Calculated properties

Formula & Symmetry & System & Method & Remark & Surface energy γ [J/m2] \\
\hline
NbPt2 & I4/mmm & (110) surface, 7.2 Å film & r2SCAN+rVV10+SOC & doubtful: it includes the strain energy of another functional's geometry & 2.13 \\